Simulation summary

1. amorphous InGaZnO4 (cooled at 270 K/ps), O atom (neighbours Ga at 1.82 Å (which has 3 O), Zn at 1.95 Å (4 O), In at 2.18 Å (6 O); 2.9 Å from the defect) at interstitial H (charge -1; as H on metal; nearest metals Ga at 1.6 Å, Ga at 2.3 Å, In at 2.5 Å, Ga at 3.0 Å and Ga at 3.2 Å): LAK ΔSCF on r2SCAN geometries (remark: not checked against measurements; a learned potential made the glass; usually not the lowest form at this charge; without the cell's charged background, about 0.2 eV higher per unit of positive charge) ΔBE(O 1s) relative to the O mean in the defect-free film -0.20 eV
2. Σ55 (756)[11-2] symmetric tilt grain boundary in bcc W: r2SCAN radius of the largest empty sphere, measured to the nearest atom center 2.25 Å
3. acetone adsorbed on dried amorphous SiO2, with strained, exposed Si and 1.4 free OH per nm², coverage 0.69 per nm², reacted: its O on 1 Si, 1 of its C on 1 O, inserted into a surface bond, and in the surface 1 Si-O bond opened: RPBE-D3//r2SCAN+rVV10 (remark: the same calculation in r2SCAN+rVV10 missed its lab check; one small patch, and a learned potential made the glass; the surface is metastable, as it has a lower form; other products may be lower) ΔE_ads, reactive, from the gas phase (exothermic < 0) -1.77 eV
4. gas-phase fragmentation of Li(OH) into atomic lithium and OH: CCSD(T)//ωB97X-D3(BJ) (remark: not checked against measurements) bond strength (BDE, 0 K) 4.43 eV
5. Mo(110), with half a layer of O in threefold hollows (2×1), C atom (in C9H17HfN2; bonded to H, 2 C and Hf; one of 5 alike) of reacted HfCp(NMe2)3 (split into C9H17HfN2 (on Mo and O) and C2H6N (on Mo)), coverage 0.89 per nm²: r2SCAN+rVV10 (remark: other products may be lower) interatomic distance between bonded C and H atoms 1.08 Å, d_min(C–C) 1.41 Å, C-C bond length (max) 1.42 Å, interatomic distance between bonded C and Hf atoms 2.57 Å, vertical distance above the highest heavy atom of the adsorbate-free surface 2.8 Å
6. gaseous AsF4, name: arsenic tetrafluoride: ωB97M-V//ωB97X-D3(BJ) (remark: not checked against measurements; unsure, as CCSD(T) disagrees) adiabatic ionization energy (AIE) 9.52 eV
7. diamond cubic Si in Fd-3m, Ge on Si's site next to interstitial Co, charge +1, spin 1, about C2v symmetry, nucleus: Si with 4 Si at 2.35 to 2.39 Å and 1 Co at 2.42 Å, 2.42 Å from the atom with the most spin, mean of 2 alike: DD-PBE0 on HSE06 geometries (remark: the isotropic part lacks core polarization) ²⁹Si isotropic hyperfine coupling constant -4.75 MHz, silicon-29 dipolar hyperfine coupling constant (A∥ − A_iso)/2 1.71 MHz
8. gas-phase reaction Ge(NHMe)4 → Ge(NHMe)3 + NHMe: a collision-limit estimate on ωB97M(2)//PBE0-D3(BJ) (remark: not checked against measurements) upper limit of log10 k∞ (k∞ in s⁻¹) at 200 °C -18.0, upper limit of log10 k∞ (k∞ in s⁻¹) at 300 °C -11.4, upper limit of log10 k∞ (k∞ in s⁻¹) at 400 °C -6.8
9. fluorinated (010) face of β-phase Ga2O3 in a rearranged configuration with both terminal and bridging F atoms, after adsorbing 2.9 molecules of HF per square nanometer, removal of one surface atom as GaF3(g), 1.37 nm² surface cell: HSE06//r2SCAN+rVV10 (remark: not checked against measurements; a rebuilt layer, which a real surface needn't reach; an upper bound) energy required for removal at the least strongly held site found, any ligands being taken from the surface 3.01 eV
10. pristine α-Fe2O3(01-12), reaction Fe(acac)* + Hacac(g) → Fe(acac)2* + H* (on O) at a top Fe atom (originally bonded to 5 O), 1.35 nm² surface cell: rev-vdW-DF2//r2SCAN+rVV10 (remark: not checked against measurements; a state may be metastable; crowded by its periodic images) reaction energy of the ligand uptake step -0.48 eV
11. perovskite NdScO3, stress-free, space group Pnma, pseudocubic axes a ≤ b ≤ c, single domain at 0 K and fixed strain: r2SCAN+rVV10 with PBEsol's Born charges and ε∞ (remark: not checked against measurements) dielectric constant along a between fields of ±1 MV/cm 23.8, induced dipole moment per unit volume along a at 1 MV/cm 2.02 μC cm⁻², Wst (1 MV/cm, E ∥ a) 1.00 J/cm³
12. gas-phase dissociative ionization e⁻ + GeH3(SiMe3) → GeH2(SiMe3)⁺ + H + 2 e⁻: ωB97M-V//ωB97X-D3(BJ) (remark: not checked against measurements) thermochemical threshold Eth(0 K) 10.25 eV